Simulation summary

[DFT-r2SCAN] monoclinic NiSrO2 (C2/c): volumetric mass density = 5.05 g/cc, energy relative to the most stable decomposition products = 0 meV per atom, atomisation energy per atom = 5.12 eV atom⁻¹
[DFT-r2SCAN] monoclinic Mo6HfTl8O24 (C2/m): volumetric mass density = 6.63 g/cc, energy relative to the most stable decomposition products = 0 meV per atom, atomisation energy per atom = 5.14 eV atom⁻¹
[DFT-r2SCAN] rhombohedral Ta3C2 (R-3): volumetric mass density = 14.75 g/cc, energy relative to the most stable decomposition products = 89 meV per atom, atomisation energy per atom = 8.40 eV atom⁻¹, electronic density of states at the Fermi level N(EF) = 0.39 per eV per atom
[r2SCAN+rVV10] monoclinic BiMg2O6H3 (Cm): volumetric mass density = 4.92 g/cc, atomisation energy per atom = 4.23 eV atom⁻¹